DFT results

We ran ωB97X-D3(BJ) on gaseous PEt2⁻ (singlet, anion of: diethylphosphorus) and found that its zero-point vibrational energy (ZPVE) is 3.560 eV.

When gaseous V(SH)2⁺ (triplet, cation of: bis(sulfanyl)vanadium) is calculated with ωB97X-D3(BJ), the zero-point vibrational energy (ZPVE) is 0.493 eV, the lowest harmonic vibrational frequency is 124 cm⁻¹ and the highest harmonic vibrational frequency is 2696 cm⁻¹.

We ran ωB97X-D3(BJ) on gaseous InH2(NHMe) (name: dihydrido(methylamido)indium) and found that its zero-point vibrational energy (ZPVE) is 1.796 eV.

We ran ωB97X-D3(BJ) on gaseous GaH(NH2)⁺ (singlet, cation of: amidohydridogallium) and found that its zero-point vibrational energy (ZPVE) is 0.867 eV, its lowest harmonic vibrational frequency is 305 cm⁻¹ and its highest harmonic vibrational frequency is 3677 cm⁻¹.